DFT results

LiSrN (P4₂/mmc) (temperature: 300) was studied in Boltzmann equation in PET-MAD, on a structure that the potential relaxed and DFT didn't, where its off-diagonal share of the lattice thermal conductivity at 300 K in an MLIP-based BTE calculation equals 3.00 %, its fractional four-phonon scattering rate Γ4/Γ_tot of heat-carrying phonons at 300 K from the Boltzmann transport equation (BTE) using an ML interatomic potential equals 7.0 %, its phonon mean free path at which the normalized cumulative κL reaches 0.5 (BTE with an MLFF, T = 300 K) equals 31.2 nm, its lattice thermal conductivity κa at 300 K (Boltzmann transport, ML potential) equals 13.08 W m-1 K-1, its BTE-calculated LTC along the b axis at 300 K using a machine-learning force field (MLFF) equals 13.08 W m-1 K-1 and its c-axis phonon thermal conductivity κph at T = 300 K (Boltzmann transport equation, MLFF) equals 7.82 W m-1 K-1. Within Boltzmann equation in PET-MAD, on a structure that the potential relaxed and DFT didn't, LiNbO₂ (P6₃/mmc) (temperature: 300) is found to have an off-diagonal share of the lattice thermal conductivity at 300 K in an MLIP-based BTE calculation of 1.30 %, a fractional four-phonon scattering rate Γ4/Γ_tot of heat-carrying phonons at 300 K from the Boltzmann transport equation (BTE) using an ML interatomic potential of 12.9 %, a phonon mean free path at which the normalized cumulative κL reaches 0.5 (BTE with an MLFF, T = 300 K) of 15.6 nm, a lattice thermal conductivity κa at 300 K (Boltzmann transport, ML potential) of 17.51 W m-1 K-1, a BTE-calculated LTC along the b axis at 300 K using a machine-learning force field (MLFF) of 17.51 W m-1 K-1 and a c-axis phonon thermal conductivity κph at T = 300 K (Boltzmann transport equation, MLFF) of 4.47 W m-1 K-1. Within Boltzmann equation in PET-MAD, on a structure that the potential relaxed and DFT didn't, CsVN2 (Fd-3m) (temperature: 300) is found to have an off-diagonal share of the lattice thermal conductivity at 300 K in an MLIP-based BTE calculation of 22.94 %, a fractional four-phonon scattering rate Γ4/Γ_tot of heat-carrying phonons at 300 K from the Boltzmann transport equation (BTE) using an ML interatomic potential of 24.0 %, a phonon mean free path at which the normalized cumulative κL reaches 0.5 (BTE with an MLFF, T = 300 K) of 3.3 nm, a lattice thermal conductivity κa at 300 K (Boltzmann transport, ML potential) of 5.51 W m-1 K-1, a BTE-calculated LTC along the b axis at 300 K using a machine-learning force field (MLFF) of 5.51 W m-1 K-1 and a c-axis phonon thermal conductivity κph at T = 300 K (Boltzmann transport equation, MLFF) of 5.51 W m-1 K-1. CuPd₂O₃ (Cccm) (temperature: 300) was studied in Boltzmann equation in PET-MAD, on a structure that the potential relaxed and DFT didn't, where its off-diagonal share of the lattice thermal conductivity at 300 K in an MLIP-based BTE calculation equals 1.00 %, its fractional four-phonon scattering rate Γ4/Γ_tot of heat-carrying phonons at 300 K from the Boltzmann transport equation (BTE) using an ML interatomic potential equals 9.0 %, its phonon mean free path at which the normalized cumulative κL reaches 0.5 (BTE with an MLFF, T = 300 K) equals 121.9 nm, its lattice thermal conductivity κa at 300 K (Boltzmann transport, ML potential) equals 26.54 W m-1 K-1, its BTE-calculated LTC along the b axis at 300 K using a machine-learning force field (MLFF) equals 40.10 W m-1 K-1 and its c-axis phonon thermal conductivity κph at T = 300 K (Boltzmann transport equation, MLFF) equals 36.38 W m-1 K-1. Within Boltzmann equation in PET-MAD, on a structure that the potential relaxed and DFT didn't, CsTlCd₂As₂Se₆ (Pmn2₁) (temperature: 300) is found to have an off-diagonal share of the lattice thermal conductivity at 300 K in an MLIP-based BTE calculation of 28.40 %, a fractional four-phonon scattering rate Γ4/Γ_tot of heat-carrying phonons at 300 K from the Boltzmann transport equation (BTE) using an ML interatomic potential of 15.6 %, a phonon mean free path at which the normalized cumulative κL reaches 0.5 (BTE with an MLFF, T = 300 K) of 17.4 nm, a lattice thermal conductivity κa at 300 K (Boltzmann transport, ML potential) of 0.42 W m-1 K-1, a BTE-calculated LTC along the b axis at 300 K using a machine-learning force field (MLFF) of 0.36 W m-1 K-1 and a c-axis phonon thermal conductivity κph at T = 300 K (Boltzmann transport equation, MLFF) of 0.48 W m-1 K-1. Lu2Sn2O7 (Fd-3m) (temperature: 300) was studied in Boltzmann equation in PET-MAD, on a structure that the potential relaxed and DFT didn't, where its off-diagonal share of the lattice thermal conductivity at 300 K in an MLIP-based BTE calculation equals 18.36 %, its fractional four-phonon scattering rate Γ4/Γ_tot of heat-carrying phonons at 300 K from the Boltzmann transport equation (BTE) using an ML interatomic potential equals 20.5 %, its phonon mean free path at which the normalized cumulative κL reaches 0.5 (BTE with an MLFF, T = 300 K) equals 16.7 nm, its lattice thermal conductivity κa at 300 K (Boltzmann transport, ML potential) equals 3.02 W m-1 K-1, its BTE-calculated LTC along the b axis at 300 K using a machine-learning force field (MLFF) equals 3.02 W m-1 K-1 and its c-axis phonon thermal conductivity κph at T = 300 K (Boltzmann transport equation, MLFF) equals 3.02 W m-1 K-1. NaTlS (Pnma) (temperature: 300) was studied in Boltzmann equation in PET-MAD, on a structure that the potential relaxed and DFT didn't, where its off-diagonal share of the lattice thermal conductivity at 300 K in an MLIP-based BTE calculation equals 31.94 %, its fractional four-phonon scattering rate Γ4/Γ_tot of heat-carrying phonons at 300 K from the Boltzmann transport equation (BTE) using an ML interatomic potential equals 16.6 %, its phonon mean free path at which the normalized cumulative κL reaches 0.5 (BTE with an MLFF, T = 300 K) equals 5.1 nm, its lattice thermal conductivity κa at 300 K (Boltzmann transport, ML potential) equals 0.83 W m-1 K-1, its BTE-calculated LTC along the b axis at 300 K using a machine-learning force field (MLFF) equals 0.83 W m-1 K-1 and its c-axis phonon thermal conductivity κph at T = 300 K (Boltzmann transport equation, MLFF) equals 0.76 W m-1 K-1. Cs₂Mg₃Te₄ (Ibam) (temperature: 300) was studied in Boltzmann equation in PET-MAD, on a structure that the potential relaxed and DFT didn't, where its off-diagonal share of the lattice thermal conductivity at 300 K in an MLIP-based BTE calculation equals 17.20 %, its fractional four-phonon scattering rate Γ4/Γ_tot of heat-carrying phonons at 300 K from the Boltzmann transport equation (BTE) using an ML interatomic potential equals 16.7 %, its phonon mean free path at which the normalized cumulative κL reaches 0.5 (BTE with an MLFF, T = 300 K) equals 8.3 nm, its lattice thermal conductivity κa at 300 K (Boltzmann transport, ML potential) equals 0.76 W m-1 K-1, its BTE-calculated LTC along the b axis at 300 K using a machine-learning force field (MLFF) equals 0.66 W m-1 K-1 and its c-axis phonon thermal conductivity κph at T = 300 K (Boltzmann transport equation, MLFF) equals 0.42 W m-1 K-1. CaCo₂O₄ (P2₁/m) (temperature: 300) was studied in Boltzmann equation in PET-MAD, on a structure that the potential relaxed and DFT didn't, where its off-diagonal share of the lattice thermal conductivity at 300 K in an MLIP-based BTE calculation equals 1.00 %, its fractional four-phonon scattering rate Γ4/Γ_tot of heat-carrying phonons at 300 K from the Boltzmann transport equation (BTE) using an ML interatomic potential equals 5.0 %, its phonon mean free path at which the normalized cumulative κL reaches 0.5 (BTE with an MLFF, T = 300 K) equals 44.5 nm, its lattice thermal conductivity κa at 300 K (Boltzmann transport, ML potential) equals 35.50 W m-1 K-1, its BTE-calculated LTC along the b axis at 300 K using a machine-learning force field (MLFF) equals 32.18 W m-1 K-1 and its c-axis phonon thermal conductivity κph at T = 300 K (Boltzmann transport equation, MLFF) equals 15.03 W m-1 K-1. CsRbNi₂Cr₃O₁₂ (P2₁3) (temperature: 300) was studied in Boltzmann equation in PET-OMat, on a structure that the potential relaxed and DFT didn't, where its off-diagonal share of the lattice thermal conductivity at 300 K in an MLIP-based BTE calculation equals 67.43 %, its fractional four-phonon scattering rate Γ4/Γ_tot of heat-carrying phonons at 300 K from the Boltzmann transport equation (BTE) using an ML interatomic potential equals 23.1 %, its phonon mean free path at which the normalized cumulative κL reaches 0.5 (BTE with an MLFF, T = 300 K) equals 13.5 nm, its lattice thermal conductivity κa at 300 K (Boltzmann transport, ML potential) equals 0.76 W m-1 K-1, its BTE-calculated LTC along the b axis at 300 K using a machine-learning force field (MLFF) equals 0.76 W m-1 K-1 and its c-axis phonon thermal conductivity κph at T = 300 K (Boltzmann transport equation, MLFF) equals 0.76 W m-1 K-1. sulvanite-type Cu₃TaTe₄ (temperature: 300) was studied in Boltzmann equation in PET-MAD, on a structure that the potential relaxed and DFT didn't, where its off-diagonal share of the lattice thermal conductivity at 300 K in an MLIP-based BTE calculation equals 1.03 %, its fractional four-phonon scattering rate Γ4/Γ_tot of heat-carrying phonons at 300 K from the Boltzmann transport equation (BTE) using an ML interatomic potential equals 16.6 %, its phonon mean free path at which the normalized cumulative κL reaches 0.5 (BTE with an MLFF, T = 300 K) equals 122.7 nm, its lattice thermal conductivity κa at 300 K (Boltzmann transport, ML potential) equals 5.78 W m-1 K-1, its BTE-calculated LTC along the b axis at 300 K using a machine-learning force field (MLFF) equals 5.78 W m-1 K-1 and its c-axis phonon thermal conductivity κph at T = 300 K (Boltzmann transport equation, MLFF) equals 5.78 W m-1 K-1. Within Boltzmann equation in PET-MAD, on a structure that the potential relaxed and DFT didn't, AlAsO₄ (I4₁md) (temperature: 300) is found to have an off-diagonal share of the lattice thermal conductivity at 300 K in an MLIP-based BTE calculation of 2.25 %, a fractional four-phonon scattering rate Γ4/Γ_tot of heat-carrying phonons at 300 K from the Boltzmann transport equation (BTE) using an ML interatomic potential of 2.2 %, a phonon mean free path at which the normalized cumulative κL reaches 0.5 (BTE with an MLFF, T = 300 K) of 63.6 nm, a lattice thermal conductivity κa at 300 K (Boltzmann transport, ML potential) of 23.98 W m-1 K-1, a BTE-calculated LTC along the b axis at 300 K using a machine-learning force field (MLFF) of 23.98 W m-1 K-1 and a c-axis phonon thermal conductivity κph at T = 300 K (Boltzmann transport equation, MLFF) of 30.91 W m-1 K-1. K3In13As10 (R3m) (temperature: 300) was studied in Boltzmann equation in PET-MAD, on a structure that the potential relaxed and DFT didn't, where its off-diagonal share of the lattice thermal conductivity at 300 K in an MLIP-based BTE calculation equals 24.28 %, its fractional four-phonon scattering rate Γ4/Γ_tot of heat-carrying phonons at 300 K from the Boltzmann transport equation (BTE) using an ML interatomic potential equals 15.0 %, its phonon mean free path at which the normalized cumulative κL reaches 0.5 (BTE with an MLFF, T = 300 K) equals 22.7 nm, its lattice thermal conductivity κa at 300 K (Boltzmann transport, ML potential) equals 0.76 W m-1 K-1, its BTE-calculated LTC along the b axis at 300 K using a machine-learning force field (MLFF) equals 0.76 W m-1 K-1 and its c-axis phonon thermal conductivity κph at T = 300 K (Boltzmann transport equation, MLFF) equals 0.78 W m-1 K-1. Tl₂AgAl₃Si₃O₁₂ (Cc) (temperature: 300) was studied in Boltzmann equation in PET-MAD, on a structure that the potential relaxed and DFT didn't, where its off-diagonal share of the lattice thermal conductivity at 300 K in an MLIP-based BTE calculation equals 45.61 %, its fractional four-phonon scattering rate Γ4/Γ_tot of heat-carrying phonons at 300 K from the Boltzmann transport equation (BTE) using an ML interatomic potential equals 14.8 %, its phonon mean free path at which the normalized cumulative κL reaches 0.5 (BTE with an MLFF, T = 300 K) equals 5.8 nm, its lattice thermal conductivity κa at 300 K (Boltzmann transport, ML potential) equals 0.98 W m-1 K-1, its BTE-calculated LTC along the b axis at 300 K using a machine-learning force field (MLFF) equals 0.99 W m-1 K-1 and its c-axis phonon thermal conductivity κph at T = 300 K (Boltzmann transport equation, MLFF) equals 1.16 W m-1 K-1. Cu₂GaAlSe₄ (I4̄) (temperature: 300) was studied in Boltzmann equation in PET-MAD, on a structure that the potential relaxed and DFT didn't, where its off-diagonal share of the lattice thermal conductivity at 300 K in an MLIP-based BTE calculation equals 2.06 %, its fractional four-phonon scattering rate Γ4/Γ_tot of heat-carrying phonons at 300 K from the Boltzmann transport equation (BTE) using an ML interatomic potential equals 19.9 %, its phonon mean free path at which the normalized cumulative κL reaches 0.5 (BTE with an MLFF, T = 300 K) equals 175.3 nm, its lattice thermal conductivity κa at 300 K (Boltzmann transport, ML potential) equals 5.16 W m-1 K-1, its BTE-calculated LTC along the b axis at 300 K using a machine-learning force field (MLFF) equals 5.16 W m-1 K-1 and its c-axis phonon thermal conductivity κph at T = 300 K (Boltzmann transport equation, MLFF) equals 5.68 W m-1 K-1. Within Boltzmann equation in PET-MAD, on a structure that the potential relaxed and DFT didn't, Cs₂KScB₂O₆ (P2₁) (temperature: 300) is found to have an off-diagonal share of the lattice thermal conductivity at 300 K in an MLIP-based BTE calculation of 40.99 %, a fractional four-phonon scattering rate Γ4/Γ_tot of heat-carrying phonons at 300 K from the Boltzmann transport equation (BTE) using an ML interatomic potential of 22.0 %, a phonon mean free path at which the normalized cumulative κL reaches 0.5 (BTE with an MLFF, T = 300 K) of 9.0 nm, a lattice thermal conductivity κa at 300 K (Boltzmann transport, ML potential) of 0.68 W m-1 K-1, a BTE-calculated LTC along the b axis at 300 K using a machine-learning force field (MLFF) of 0.64 W m-1 K-1 and a c-axis phonon thermal conductivity κph at T = 300 K (Boltzmann transport equation, MLFF) of 0.50 W m-1 K-1. BaAl₆TiO₁₂ (R3̄) (temperature: 300) was studied in Boltzmann equation in PET-MAD, on a structure that the potential relaxed and DFT didn't, where its off-diagonal share of the lattice thermal conductivity at 300 K in an MLIP-based BTE calculation equals 14.78 %, its fractional four-phonon scattering rate Γ4/Γ_tot of heat-carrying phonons at 300 K from the Boltzmann transport equation (BTE) using an ML interatomic potential equals 5.4 %, its phonon mean free path at which the normalized cumulative κL reaches 0.5 (BTE with an MLFF, T = 300 K) equals 15.9 nm, its lattice thermal conductivity κa at 300 K (Boltzmann transport, ML potential) equals 6.12 W m-1 K-1, its BTE-calculated LTC along the b axis at 300 K using a machine-learning force field (MLFF) equals 6.12 W m-1 K-1 and its c-axis phonon thermal conductivity κph at T = 300 K (Boltzmann transport equation, MLFF) equals 6.07 W m-1 K-1. AlTi₂AsO₈ (Immm) (temperature: 300) was studied in Boltzmann equation in PET-MAD, on a structure that the potential relaxed and DFT didn't, where its off-diagonal share of the lattice thermal conductivity at 300 K in an MLIP-based BTE calculation equals 4.93 %, its fractional four-phonon scattering rate Γ4/Γ_tot of heat-carrying phonons at 300 K from the Boltzmann transport equation (BTE) using an ML interatomic potential equals 10.0 %, its phonon mean free path at which the normalized cumulative κL reaches 0.5 (BTE with an MLFF, T = 300 K) equals 26.7 nm, its lattice thermal conductivity κa at 300 K (Boltzmann transport, ML potential) equals 12.82 W m-1 K-1, its BTE-calculated LTC along the b axis at 300 K using a machine-learning force field (MLFF) equals 13.01 W m-1 K-1 and its c-axis phonon thermal conductivity κph at T = 300 K (Boltzmann transport equation, MLFF) equals 17.63 W m-1 K-1. AlVO4 (Cmcm) (temperature: 300) was studied in Boltzmann equation in PET-MAD, on a structure that the potential relaxed and DFT didn't, where its off-diagonal share of the lattice thermal conductivity at 300 K in an MLIP-based BTE calculation equals 2.00 %, its fractional four-phonon scattering rate Γ4/Γ_tot of heat-carrying phonons at 300 K from the Boltzmann transport equation (BTE) using an ML interatomic potential equals 3.6 %, its phonon mean free path at which the normalized cumulative κL reaches 0.5 (BTE with an MLFF, T = 300 K) equals 43.6 nm, its lattice thermal conductivity κa at 300 K (Boltzmann transport, ML potential) equals 25.26 W m-1 K-1, its BTE-calculated LTC along the b axis at 300 K using a machine-learning force field (MLFF) equals 21.90 W m-1 K-1 and its c-axis phonon thermal conductivity κph at T = 300 K (Boltzmann transport equation, MLFF) equals 18.63 W m-1 K-1. KAl₃SnP₄ (R3m) (temperature: 300) was studied in Boltzmann equation in PET-MAD, on a structure that the potential relaxed and DFT didn't, where its off-diagonal share of the lattice thermal conductivity at 300 K in an MLIP-based BTE calculation equals 0.79 %, its fractional four-phonon scattering rate Γ4/Γ_tot of heat-carrying phonons at 300 K from the Boltzmann transport equation (BTE) using an ML interatomic potential equals 11.8 %, its phonon mean free path at which the normalized cumulative κL reaches 0.5 (BTE with an MLFF, T = 300 K) equals 29.0 nm, its lattice thermal conductivity κa at 300 K (Boltzmann transport, ML potential) equals 14.50 W m-1 K-1, its BTE-calculated LTC along the b axis at 300 K using a machine-learning force field (MLFF) equals 14.50 W m-1 K-1 and its c-axis phonon thermal conductivity κph at T = 300 K (Boltzmann transport equation, MLFF) equals 2.25 W m-1 K-1. Na₂TaNbO₄ (P6̄m2) (temperature: 300) was studied in Boltzmann equation in PET-MAD, on a structure that the potential relaxed and DFT didn't, where its off-diagonal share of the lattice thermal conductivity at 300 K in an MLIP-based BTE calculation equals 0.00 %, its fractional four-phonon scattering rate Γ4/Γ_tot of heat-carrying phonons at 300 K from the Boltzmann transport equation (BTE) using an ML interatomic potential equals 8.0 %, its phonon mean free path at which the normalized cumulative κL reaches 0.5 (BTE with an MLFF, T = 300 K) equals 48.8 nm, its lattice thermal conductivity κa at 300 K (Boltzmann transport, ML potential) equals 42.47 W m-1 K-1, its BTE-calculated LTC along the b axis at 300 K using a machine-learning force field (MLFF) equals 42.47 W m-1 K-1 and its c-axis phonon thermal conductivity κph at T = 300 K (Boltzmann transport equation, MLFF) equals 4.98 W m-1 K-1. KBiTe2 (Fd-3m) (temperature: 300) was studied in Boltzmann equation in PET-MAD, on a structure that the potential relaxed and DFT didn't, where its off-diagonal share of the lattice thermal conductivity at 300 K in an MLIP-based BTE calculation equals 28.25 %, its fractional four-phonon scattering rate Γ4/Γ_tot of heat-carrying phonons at 300 K from the Boltzmann transport equation (BTE) using an ML interatomic potential equals 10.3 %, its phonon mean free path at which the normalized cumulative κL reaches 0.5 (BTE with an MLFF, T = 300 K) equals 7.4 nm, its lattice thermal conductivity κa at 300 K (Boltzmann transport, ML potential) equals 0.83 W m-1 K-1, its BTE-calculated LTC along the b axis at 300 K using a machine-learning force field (MLFF) equals 0.83 W m-1 K-1 and its c-axis phonon thermal conductivity κph at T = 300 K (Boltzmann transport equation, MLFF) equals 0.83 W m-1 K-1. Within Boltzmann equation in PET-OMat, on a structure that the potential relaxed and DFT didn't, Al₃MoO₆ (R3) (temperature: 300, grain: 20) is found to have an off-diagonal share of the lattice thermal conductivity at 300 K in an MLIP-based BTE calculation of 3.43 %, a fractional four-phonon scattering rate Γ4/Γ_tot of heat-carrying phonons at 300 K from the Boltzmann transport equation (BTE) using an ML interatomic potential of 3.4 %, a phonon mean free path at which the normalized cumulative κL reaches 0.5 (BTE with an MLFF, T = 300 K) of 48.1 nm, a lattice thermal conductivity κa at 300 K (Boltzmann transport, ML potential) of 12.11 W m-1 K-1, a BTE-calculated LTC along the b axis at 300 K using a machine-learning force field (MLFF) of 12.11 W m-1 K-1 and a c-axis phonon thermal conductivity κph at T = 300 K (Boltzmann transport equation, MLFF) of 11.34 W m-1 K-1. Cu₂MgO₄ (I4₁/a) (temperature: 300) was studied in Boltzmann equation in PET-MAD, on a structure that the potential relaxed and DFT didn't, where its off-diagonal share of the lattice thermal conductivity at 300 K in an MLIP-based BTE calculation equals 10.09 %, its fractional four-phonon scattering rate Γ4/Γ_tot of heat-carrying phonons at 300 K from the Boltzmann transport equation (BTE) using an ML interatomic potential equals 14.5 %, its phonon mean free path at which the normalized cumulative κL reaches 0.5 (BTE with an MLFF, T = 300 K) equals 15.0 nm, its lattice thermal conductivity κa at 300 K (Boltzmann transport, ML potential) equals 5.36 W m-1 K-1, its BTE-calculated LTC along the b axis at 300 K using a machine-learning force field (MLFF) equals 5.36 W m-1 K-1 and its c-axis phonon thermal conductivity κph at T = 300 K (Boltzmann transport equation, MLFF) equals 4.37 W m-1 K-1.